## Lu-substituted AlN in the layered hexagonal phase, kept flat, with Lu at 16.7% cation-site occupancy, clamped to the wurtzite phase's (0001) plane at -1% biaxial strain, one quasi-random Al40Lu8N48 cell
GGA-PBEsol results
remark: not checked against measurements
energy relative to the wurtzite film: 413.8 meV per formula unit

## La-substituted Al$_{0.67}$Sc$_{0.33}$N in the layered hexagonal phase, kept flat, with La at 8.33% cation-site occupancy, clamped to the wurtzite phase's (0001) plane at +2% biaxial strain, one quasi-random Al28Sc16La4N48 cell
LDA results
remark: not checked against measurements
energy relative to the wurtzite film: 155.0 meV per formula unit

## Y-substituted GaN in the layered hexagonal phase, kept flat, with Y at 8.33% cation-site occupancy, clamped to the wurtzite phase's (0001) plane at -1% biaxial strain, one quasi-random Ga44Y4N48 cell
r²SCAN results
remark: not checked against measurements
energy relative to the wurtzite film: 540.0 meV per formula unit

## La-substituted GaN in the layered hexagonal phase, kept flat, with La at 8.33% cation-site occupancy, clamped to the wurtzite phase's (0001) plane at +1% biaxial strain, one quasi-random Ga44La4N48 cell
r2SCAN+rVV10 results
remark: not checked against measurements
energy relative to the wurtzite film: 470.6 meV per formula unit

## (Mg, Ta) co-doped layered hexagonal AlN with 16.7% Mg and 8.33% Ta on the cation sites, layers held flat, clamped to the wurtzite phase's (0001) plane at 0% biaxial strain, one quasi-random Al36Mg8Ta4N48 cell
HSE06 on r2SCAN+rVV10 geometries results
remark: not checked against measurements
energy relative to the wurtzite film: 318.0 meV per formula unit

## Lu-substituted AlN in the layered hexagonal phase, kept flat, with Lu at 33.3% cation-site occupancy, clamped to the wurtzite phase's (0001) plane at 0% biaxial strain, one quasi-random Al32Lu16N48 cell
HSE06 on r2SCAN+rVV10 geometries results
remark: not checked against measurements
energy relative to the wurtzite film: 332.5 meV per formula unit

## Gd-substituted GaN in the layered hexagonal phase, kept flat, with Gd at 16.7% cation-site occupancy, clamped to the wurtzite phase's (0001) plane at +3% biaxial strain, one quasi-random Ga40Gd8N48 cell
r²SCAN results
remark: not checked against measurements
energy relative to the wurtzite film: 340.2 meV per formula unit

## B-substituted Al$_{0.75}$Sc$_{0.25}$N in the layered hexagonal phase, kept flat, with B at 8.33% cation-site occupancy, clamped to the wurtzite phase's (0001) plane at -3% biaxial strain, one quasi-random Al32Sc12B4N48 cell
LDA results
remark: not checked against measurements
energy relative to the wurtzite film: 319.1 meV per formula unit

## Lu-substituted GaN in the layered hexagonal phase, kept flat, with Lu at 16.7% cation-site occupancy, clamped to the wurtzite phase's (0001) plane at +2% biaxial strain, one quasi-random Ga40Lu8N48 cell
GGA-PBEsol results
remark: not checked against measurements
energy relative to the wurtzite film: 338.2 meV per formula unit

## Sc-substituted AlN in the layered hexagonal phase, kept flat, with Sc at 8.33% cation-site occupancy, clamped to the wurtzite phase's (0001) plane at +2% biaxial strain, one quasi-random Al44Sc4N48 cell
LDA results
remark: not checked against measurements
energy relative to the wurtzite film: 197.6 meV per formula unit

## La-substituted AlN in the layered hexagonal phase, kept flat, with La at 8.33% cation-site occupancy, clamped to the wurtzite phase's (0001) plane at -3% biaxial strain, one quasi-random Al44La4N48 cell
GGA-PBEsol results
remark: not checked against measurements
energy relative to the wurtzite film: 560.3 meV per formula unit

## Sc-substituted AlN in the layered hexagonal phase, kept flat, with Sc at 16.7% cation-site occupancy, clamped to the wurtzite phase's (0001) plane at -3% biaxial strain, one quasi-random Al40Sc8N48 cell
GGA-PBEsol results
remark: not checked against measurements
energy relative to the wurtzite film: 540.7 meV per formula unit